Simulation summary

[r2SCAN] initially bare Cu(111), then modified (added F: 9.1 per nm²), recoil ejection of CuF from the surface, kick along the outward normal to the group CuF as a whole with ligands that it shared with its neighbours, which has 9 Cu-Cu, 1 Cu-F and 2 F-Cu bonds to the surface and whose Cu lies 1.33 Å below the highest atom, 0.66 nm² cell at 0 K: average Bader charge on the bonded Cu neighbours prior to recoil = 0.20 e, average Bader charge on the bonded F neighbours prior to recoil = -0.67 e